First-principles data

Calculations on the reaction ZrCp2Cl* → ZrCpCl* + (Cp)* on Al-terminated D023-ZrAl3(110) with rev-vdW-DF2 (remark: the barrier may be far too high, as the path may not begin at the reactant's lowest pose) yield a dTS(Zr-C), breaking bond of 3.18 Å, an imaginary frequency of the transition state (magnitude, rigid slab) of 45 cm⁻¹, a net Bader charge on the adsorbate in the activated complex of -0.62 e and a ZPE difference between transition state and initial state of -0.08 eV.